According to HSE06, the (010) facet of monoclinic SrCF [#12] (4.1 Å slab) has a mean nearest-neighbor separation of 1.964 Å, a film thickness (nucleus to nucleus) of 2.159 Å and a minimum nearest-neighbour distance of 1.252 Å.